tetragonal ZrCuSiAs (P4/nmm)
functional: HSE06
density of states within about 0.4 eV of the Fermi level: 0.150 states/eV per atom

hexagonal Nb3S4 (P63/m)
functional: LDA
density of states within about 0.4 eV of the Fermi level: 0.446 states/eV per atom

Ba6Bi3O2 (I4/mmm)
functional: HSE06
density of states within about 0.4 eV of the Fermi level: 0.571 states/eV per atom

hexagonal Ru7Co3 (P-6m2)
functional: PBEsol
density of states within about 0.4 eV of the Fermi level: 1.010 states/eV per atom
spin polarisation near the Fermi level: -4.70 %
largest spin moment on one atom: 1.186 μB